{"formula": "GaRhY", "sg": "Pnma", "xc": "r2SCAN", "resistivity at 300 K (a) [μΩ cm]": 44, "resistivity at 300 K (b) [μΩ cm]": 29, "resistivity at 300 K (c) [μΩ cm]": 180}
{"formula": "CNb2P", "sg": "P6_3/mmc", "xc": "r2SCAN", "resistivity at 300 K (a) [μΩ cm]": 19, "resistivity at 300 K (c) [μΩ cm]": 16}
{"formula": "ErInPd", "sg": "P-62m", "xc": "r2SCAN", "resistivity at 300 K (a) [μΩ cm]": 74, "resistivity at 300 K (c) [μΩ cm]": 28}
{"formula": "Ca5YZn6", "sg": "Cmmm", "xc": "r2SCAN", "resistivity at 300 K (a) [μΩ cm]": 24, "resistivity at 300 K (b) [μΩ cm]": 25, "resistivity at 300 K (c) [μΩ cm]": 27}
{"formula": "hexagonal AlPdTb", "xc": "r2SCAN", "resistivity at 300 K (a) [μΩ cm]": 59, "resistivity at 300 K (c) [μΩ cm]": 23}
{"formula": "Hf2IrV3", "sg": "R-3m", "xc": "PBEsol+SOC", "resistivity at 300 K (a) [μΩ cm]": 25, "resistivity at 300 K (c) [μΩ cm]": 21}
{"formula": "Ga2Hf6Ni", "sg": "P-62m", "xc": "PBEsol+SOC", "resistivity at 300 K (a) [μΩ cm]": 200, "resistivity at 300 K (c) [μΩ cm]": 40}
{"formula": "Rh2CrSn", "sg": "I4/mmm", "xc": "PBEsol", "resistivity at 300 K (a) [μΩ cm]": 76, "resistivity at 300 K (c) [μΩ cm]": 35}